Simulation summary

## Si–O bond cleavage in Si(OSiH3)(OH)2-OSiH3 (a cluster model of SiO2) by H3PO4 in aqueous solution, 6 further explicit waters, etchant at 1 mol/L, associative path
ωB97M-V/C-PCM//B3LYP-D4 results
remark: this method missed its lab check
Gibbs energy barrier at 25 °C (largest rise from the reactants or any minimum reached first): 80.5 kJ/mol
log10 of the Eyring rate per bond in s⁻¹ (25 °C, 1 mol/L of etchant): -1.3

## pristine (111) facet of Pt, ordered monolayer of the thiol C6H5F9S (R-SH → RS* + ½ H2, R = 1H,1H,2H,2H-perfluorohexyl), 2.5 molecules per nm², 1 per cell
optB88-vdW on rev-vdW-DF2 geometries results
remark: not checked against measurements
reaction energy per molecule (from the uncoated surface and the gas, negative if favourable): -2.31 eV

## CH3NC(CH3)NCH2 adsorbed on Ru(10-15) with an Si precoverage of 17.7 nm⁻², 1.35 nm² cell
rev-vdW-DF2 results
remark: this method missed its lab check on clean surfaces; an adsorbed state may be short-lived; the layer is metastable
adsorption energy (negative if bound): -3.58 eV
change in adsorption energy from the clean surface (positive if weaker): 0.16 eV

## N(CH3)2* → CH3NCH2* + H* on Al-terminated θ-CuAl2(001) with 13.7 O/nm² preadsorbed, 1.46 nm² cell
rev-vdW-DF2 results
remark: this method missed its lab check on clean surfaces' barriers; the surface itself rearranges; the layer rearranges into a lower form than its reference; the layer has a lower arrangement that the search missed; the barrier may be too high, as the path starts above the reactants' lowest state; counts from the reactant's rearranged layer; the top may be too high, as its layer is in a higher form than the reactant's; may include a further rebuilding of the surface
activation barrier from the adsorbed reactant: 2.05 eV

## monoclinic Hf0.5Zr0.5O2, space group P21/c, with La on 9.38% and P on 9.38% of cation sites, stress-free, one quasi-random Hf13Zr13La3P3O64 cell
HSE06 hybrid DFT results
remark: not checked against measurements
shortest edge of the pseudocubic cell: 5.167 Å
middle edge of the pseudocubic cell: 5.187 Å
longest edge of the pseudocubic cell: 5.474 Å

## initially bare amorphous HfO2, then with 0.8 HF per nm² added, recoil ejection of HfF from the surface, kick along the outward normal to the group HfF as a whole, which has 5 Hf-O bonds to the surface and whose Hf lies 2.00 Å below the highest atom, 1.19 nm² cell at 0 K, one trajectory after a recoil of 27.29 eV, the departing fragment being the kicked atoms with any ligands that hung on them, less any that have broken away
r2SCAN molecular dynamics results
remark: a learned potential made the glass
rise of the departing fragment (at 91.3 fs): 3.51 Å
rise of the departing fragment (at 110.8 fs): 4.04 Å
rise of the departing fragment (at 128.8 fs): 4.51 Å
rise of the departing fragment (at 149.8 fs): 5.02 Å
rise of the departing fragment (at 170.8 fs): 5.51 Å
rise of the departing fragment (at 194.8 fs): 6.01 Å

## reaction SiCH3* → CH3* + Si* on Si-terminated NiSi2(111) precovered with 5.2 CH3 per nm², 1.15 nm² cell
RPBE//rev-vdW-DF2 results
activation barrier from the adsorbed reactant: 1.15 eV
reverse activation barrier from the separately adsorbed products: 1.14 eV
energy of the transition state less that on the clean surface, both relative to the gas: 0.44 eV

## wurtzite aluminum nitride in P63mc, Ti–Li defect pair (TiAl–LiAl), charge +1, spin 1, about C1 symmetry, nucleus: Al with 4 N at 1.87 to 1.89 Å, 4.61 Å from the atom with the most spin
PBEsol on HSE06 geometries results
remark: the ground state is unsure; the isotropic part lacks core polarization
isotropic ²⁷Al hyperfine coupling a: -9.74 MHz
axial ²⁷Al hyperfine coupling b (A∥ = a + 2b): 0.52 MHz

## the aqueous cleavage of the Ti-O bond of TiF3-OTi(OH)3 (a cluster model of TiO2) by F⁻, 3 further explicit waters, etchant at 1 mol/L, a path on which the metal first binds the new group
LC-ωPBE-D3(BJ)/SMD//B3LYP-D4 results
remark: this method missed its lab check; includes the metal's uptake of water; the metal may hold too few waters; forms with a further bridge, which can be much lower, were left out
Gibbs energy of the product complex relative to the separated reactants (25 °C): -28.3 kJ/mol

## Ni(CH3C(O)CHC(CH2)O)(acac) adsorbed on Al-terminated NiAl(100), acac: acetylacetonate
RPBE//rev-vdW-DF2 results
remark: the same calculation in rev-vdW-DF2 missed its lab check; some starts fell apart, so it may be short-lived
formation energy (against Ni(s), CH4(g), H2O(g) and H2(g)): 9.02 eV

## clean germanium (001) surface with a 2×1 reconstruction, reaction SbCl3(g) → SbCl2* + Cl* (dissociative adsorption; the two halves go to opposite ends of two neighbouring dimers) at whichever two nearby dimer atoms give the lowest path (bare Ge and bare Ge), 2.56 nm² cell
rev-vdW-DF2//r2SCAN+rVV10 results
remark: not checked against measurements
reaction energy (from the separated reactants to the product, at the best site found): -2.05 eV

## amorphous ternary oxide containing gallium and zinc in a mole ratio of 1 to 2, O atom (bonded to 2 Ga and 2 Zn; 3.82 Å from the defect) at an O vacancy holding one H (charge -1; as H on metal; the missing O was bonded to 4 Zn; nearest metals Zn at 1.7 Å, Zn at 2.0 Å, Zn at 2.3 Å, Zn at 2.7 Å and Zn at 3.3 Å)
r2SCAN meta-GGA results
remark: such values missed their lab check; a learned potential made the glass; it may ionize in a larger cell; metals trap two of the electrons, and in HSE06 such forms are almost never as stable as charge +1; includes a lasting rearrangement of the glass
quadrupole coupling C_Q of ¹⁷O: 3.02 MHz
field-gradient asymmetry η: 0.79

## polar orthorhombic (Pca21) Hf0.75Zr0.25O2 with Ge on 3.12% of the cation sites, stress-free, one quasi-random Hf23Zr8GeO64 cell, uniform polarization reversal through the tetragonal structure
HSE06 on r2SCAN+rVV10 geometries results
remark: not checked against measurements
switching barrier: 40.1 meV per formula unit

## monolayer-H-terminated 4H-SiC(000-1), one H per surface C atom, after adsorbing 4.1 HF per nm², 0.98 nm² cell
r2SCAN+rVV10 results
remark: a rebuilt layer, which a real surface needn't reach; on the hexagonally stacked one of this polytype's two terraces
mean Bader charge before the modification (surface Si bonded to 1 F of the added atoms): 2.91 e
mean Bader charge after the modification (surface Si bonded to 1 F of the added atoms): 3.03 e
mean length of the intact back bonds to C before the modification (surface Si bonded to 1 F of the added atoms): 1.873 Å
mean length of the intact back bonds to C after the modification (surface Si bonded to 1 F of the added atoms): 1.871 Å

## α-alumina, Au-for-Al substitution (AuAl), net spin 1 μB at charge +1 and 2 μB at charge 0
r2SCAN meta-GGA results
remark: the carrier changes its orbital on the way; from an extrapolated curve; such barriers missed their lab check, and real ones can be far lower
classical capture barrier from the configuration-coordinate curves (hole capture at charge 0): 0.10 eV

## reaction Si3H8* → SiH3SiH2SiH2* + H* on Si-terminated PtSi(011) (axes b < a < c) precovered with 3.8 CH3 per nm², 1.58 nm² cell
rev-vdW-DF2 results
remark: this method missed its lab check on clean surfaces' barriers
activation barrier from the adsorbed reactant: 0.39 eV
reverse activation barrier from the separately adsorbed products: 1.73 eV
energy of the transition state less that on the clean surface, both relative to the gas: 0.06 eV

## the gas-phase protolysis SiHF(CH3)2 + HF → SiHF2CH3 + CH4
ωB97X-D3(BJ) results
activation entropy at 298 K and 1 bar (from separated reactants, singlet path): -146.3 J/(mol K)
zero-point contribution to the activation enthalpy (from separated reactants, singlet path): 1.4 kJ/mol

## CH3CH2OH(a) → CH3CH2O(a) + H(a) on the Mo(110) surface with a preadsorbed oxygen density of 10.7 atoms/nm², 1.12 nm² cell
harmonic transition-state theory on r2SCAN+rVV10//rev-vdW-DF2 results
remark: the same calculation in rev-vdW-DF2 missed its lab check on clean surfaces' barriers; the layer rearranges into a lower form than its reference; the layer has a lower arrangement that the search missed
log10 of the backward rate constant in s⁻¹ (300 °C, per site at unit coverages): -3.8

## oxygen vacancy near the GeO2/Ge(001) interface, 1.9 Å into the amorphous GeO2 from interface 1, total charge +1, reaction: Ge-H-Ge → Ge-Ge + H on a nearby anion
HSE06 + transition-state theory with a kT/h prefactor results
remark: one path at one site in one model; the products have a lower arrangement; not checked against measurements
log10 of the zero-point-corrected reverse rate per second (at 125 °C): -15.6
log10 of the zero-point-corrected reverse rate per second (at 400 °C): -3.7

## tetragonal lead titanate, Be-for-Ti substitution (BeTi), with the pure elements as reservoirs
r2SCAN with HSE06 band edges results
remark: not checked against measurements
formation energy with Fermi level in mid gap: 4.07 eV
most stable charge with Fermi level in mid gap: -2 e

## H interstitial (H_i) near the interface, o-HfO2(100) on a-SiO2, 4.0 Å into the orthorhombic HfO2 from interface 2, bonded to 1 O at charge +1, bonded to 3 Hf at charge -1
HSE06 hybrid DFT results
remark: one site in one model
net spin moment (charge state +1): 0.00 μB
length of the H atom's shortest bond, to O (charge state +1): 0.966 Å
intrinsic atomic orbital (IAO) charge of the H atom (charge state +1): 0.36 e

## tungsten disilicide in I4/mmm, Y diffusion by exchange with a vacancy, on W's site, paired with a vacancy of W
r2SCAN meta-GGA results
Bader charge of Y (in the lowest state): 1.32 e
magnetic moment of Y (in the lowest state): 0 μB
relaxation volume (in the lowest state): 10.4 Å³
shortest Y-Si distance (in the lowest state): 2.69 Å
shortest Y-W distance (in the lowest state): 3.17 Å

## 3R-molybdenum disulfide in R3m, In-for-Mo substitution (InMo)
DD-RSH-CAM results
remark: this method missed its lab check
transition level below conduction band (-1/-2): 0.50 eV

## amorphous ternary oxide containing indium and zinc in a mole ratio of 1 to 3, H atom (of a hydroxyl; nearest O at 0.974 and 2.13 Å; its O has Zn at 2.07 Å (which has 4 O), In at 2.22 Å (6 O), In at 2.35 Å (6 O)) at interstitial H (charge +1; as a hydroxyl; nearest metals Zn at 2.4 Å, In at 2.5 Å, Zn at 2.5 Å, In at 2.6 Å and Zn at 3.0 Å)
r2SCAN meta-GGA results
remark: such values missed their lab check, which had only other elements; a learned potential made the glass
quadrupole coupling C_Q of ²H: 0.278 MHz
field-gradient asymmetry η: 0.03